Simulation summary

crystal	space group	case	functional	E_form [eV]
ZnCdGaAl3O8	R3m	neutral F in an interstitial position (F(i)), 28-atom cell, from the pure elements	SevenNet-0 (machine-learned potential)	1.0